Computed values

With GGA-PBEsol, we obtain for zinc metavanadate (ZnV₂O₆) (#5) (-0.75% biaxial strain in the (100) plane) a lowest zone-centre optic mode frequency (negative when imaginary) of 44.59 1/cm, an average electronic part of the relative permittivity of 4.741 and a direction-averaged n(0) of 2.178.
Calculations on TiMnRhGe (F-43m) (+1.6% biaxial strain in the (001) plane, other dimensions held) with DFT-LDA yield a lowest zone-centre optic mode frequency (negative when imaginary) of 204.0 1/cm.
Calculations on V2Ru3Zn (P4/mmm) (-0.8% uniaxial strain along [001]) with r²SCAN yield a lowest zone-centre optic mode frequency (negative when imaginary) of 120.0 1/cm.
With GGA-PBEsol, we obtain for ordered Cs₀.₅Na₀.₅ZnP (#164) a lowest zone-centre optic mode frequency (negative when imaginary) of 53.56 1/cm.